- ordered Ta0.5Nb0.5S2 in Pm: r2SCAN+D3(BJ) lattice constant a 5.770 Å, lattice constant b 3.323 Å, lattice constant c 6.370 Å, density 5.733 g/cm³, mean distance to the nearest neighbour 2.458 Å
- RbTe in Pbam: B3LYP theoretical smallest direct gap 2.137 eV
- Al2Te2ClBr in Cm: vdW-DF-cx electron effective mass 0.36 m_e
- SrYMg4Co2 in Amm2, on the lattice of SrYMg4Pt2: PBEsol+DMFT theoretical band gap 0.0 eV
- ordered HgSe0.8Te0.2 in R3m: PET-MAD-S 1.6 (machine-learned potential) formation energy -0.2 eV/atom
- CsGeBiBr6 in P312: PET-OMAD-S (machine-learned potential) (remark: without LO-TO splitting) highest zone-center phonon 173 cm-1
- Ni3GeTe2 in P63/mmc: HSE06 density of states within about 0.4 eV of the Fermi level 0.376 states/eV per atom
- Tl6OSe2 in P-3m1: HSE06 density 8.916 g/cm³, mean distance to the nearest neighbour 2.649 Å, lattice constant a 6.900 Å, lattice constant c 6.326 Å, mean distance from the Tl site to its first shell of neighbours 2.522 Å